DFT results

formula  symmetry  theory  calculated band gap E$_g$ [eV]
NpMgCsF$_6$  Imma  r²SCAN  1.93
AgV2AsO8  P-3m1  HSE  3.47
Ba2RuO5(OH)  Cm  HSE  1.41
NaNpWO$_8$S  C2  r²SCAN  1.65